DFT results

With r2SCAN meta-GGA, we obtain for NaGaO2 (sodium metagallate) (No. 166) a ΔH_f of -2.04 eV/atom. With r2SCAN meta-GGA, we obtain for Ti4ON (No. 109) a volumetric mass density of 5.01 g/cc, a decomposition energy ΔE_d (compound minus competing phases) of 23 meV per atom, an atomization energy per atom of 6.09 eV/atom and a Fermi-level density of states of 0.44 per eV per atom. With r2SCANh, we obtain for Na4TeO5 (No. 2) a computed minimum direct energy gap of 4.05 eV, a volumetric mass density of 4.14 g/cc and a decomposition energy ΔE_d (compound minus competing phases) of -81 meV per atom. Calculations on YHf2In4 (No. 139) with r2SCAN+rVV10 yield a total magnetic moment per atom of 0.00 μB per atom. With BEEF-vdW, on RPBE's structures, we obtain for Ag2Au8In (100) (No. 12) an adsorption energy ΔE_ads of COOH calculated with the BEEF-vdW functional of -0.25 eV. Calculations on Zr4Ru2In5 (No. 10) with r2SCAN meta-GGA yield a volumetric mass density of 8.12 g/cc, a decomposition energy ΔE_d (compound minus competing phases) of 23 meV per atom, an atomization energy per atom of 4.78 eV/atom and a Fermi-level density of states of 0.56 per eV per atom. Calculations on Sc4CS2 (Cmmm) with r2SCAN+rVV10 yield a volumetric mass density of 3.33 g/cc, a decomposition energy ΔE_d (compound minus competing phases) of 45 meV per atom, an atomization energy per atom of 5.90 eV/atom and a Fermi-level density of states of 0.43 per eV per atom. With r2SCAN meta-GGA, we obtain for Mn5Ge (No. 65) a shear elastic modulus of 50 GPa and an elastic modulus (E) of 123 GPa. Calculations on Va_O⁰ in La3ScO6 (No. 148) (oxygen chemical potential at its upper limit) with r2SCAN meta-GGA yield a defect formation energy of 6.76 eV. Calculations on MoSBr (No. 216) with DD-r2SCANH with spin-orbit coupling yield a DD-r²SCANH direct–fundamental gap difference E_g,dir − E_g of 0.02 eV. With r2SCAN meta-GGA, we obtain for ZnInPS (11-20) (No. 160) a valence band maximum below the vacuum level of 5.63 eV. Calculations on ErCoSi2 (No. 63) with r2SCAN meta-GGA yield an average formation energy E_f for a vacancy set of 1.81 eV. Calculations on Sr3YMg8(PO4)8 (No. 143) with PBE0 (remark: the magnetic order is undecided) yield a largest local moment of 0.09 μB and a spontaneous magnetization of 0.02 T. With r2SCAN meta-GGA, we obtain for Y16Zr15SnO56 (No. 166) a volume per atom of 13.1 A^3/atom. With r2SCAN meta-GGA, we obtain for the (101) surface of BaCaO2 (I41/amd) a γ_surf of 0.56 J/m2. With r2SCAN+U+rVV10, we obtain for Ni5ZrO4(BO3)2 (No. 26) a bulk modulus K of 174 GPa. Calculations on La4OsSi5O18 (No. 1) with HSE06 hybrid DFT yield a computed minimum direct energy gap of 2.73 eV. Calculations on Hf4GeSi7 (No. 2) with r2SCAN meta-GGA yield a total magnetic moment per atom of 0.00 μB per atom. Calculations on Ti2MoCu (001) (No. 123) with BEEF-vdW, on RPBE's structures yield an adsorption energy ΔE_ads of CO calculated with the BEEF-vdW functional of -2.92 eV. Calculations on SrCeN2 (R-3m) with DD-r2SCANH with spin-orbit coupling yield a computed E_gap of 2.18 eV. With DD-RSH-CAM, as a correction to r2SCAN, we obtain for the (110) surface of AgMg2GaS4 (I-42m) a DD-RSH-CAM electron affinity of 3.35 eV and an IP (DD-RSH-CAM, most stable surface) of 7.44 eV. Calculations on Pt5Cu (No. 12) with r2SCAN meta-GGA yield a volume per atom of 14.8 A^3/atom. Calculations on beta-molybdenum diboride (10-14) (No. 166) with the study of adsorption in HSE06 (starting from r2SCAN's structures) yield an energy of hydrogen adsorption with the Heyd–Scuseria–Ernzerhof (HSE06) functional of -0.99 eV, an energy of sulfur adsorption with the Heyd–Scuseria–Ernzerhof (HSE06) functional of -1.98 eV and a ΔΔE_ads(H − S) from HSE06 hybrid DFT of 0.99 eV. With HSE06 hybrid DFT, we obtain for AgCuZnSnTe4 (No. 82) a volume per atom of 30.6 A^3/atom. Calculations on In2V2O7 (No. 227) with r2SCAN+U+rVV10 yield a volume per atom of 10.8 A^3/atom. With r2SCAN meta-GGA, we obtain for Ca2MnGaO5 (No. 46) a bulk modulus K of 140 GPa. With r2SCAN linear response, we obtain for Mn3Co4Ge (No. 139) (transition: Curie) a MFA Curie temperature from linear-response J_ij of 1100 K, a Weiss constant θ from linear-response J_ij of 986 K, a linear-response magnon bandwidth W of 526 meV and a spin-wave stiffness D from linear response of 483 meV Å². Calculations on CaV3O8 (No. 11) with r2SCAN+U yield a ΔH_f of -2.62 eV/atom. Calculations on Ga2Si2O7 (P21/c) with an optimally tuned hybrid (PBE-based, with a spin-orbit correction) yield a computed lowest direct band gap minus fundamental band gap from the optimally tuned hybrid of 0.04 eV. Calculations on ZnAlAsS (Pmn21) with r2SCAN+rVV10 yield a ΔH_f of -0.78 eV/atom. With r2SCAN meta-GGA, we obtain for the (111) surface of Lu2IrIn (Fm-3m) a γ_surf of 1.01 J/m2. With DD-RSH-CAM with spin-orbit coupling, we obtain for Cd4Te3Se (No. 25) a computed DD-RSH-CAM minimum direct gap minus fundamental gap of 0.00 eV.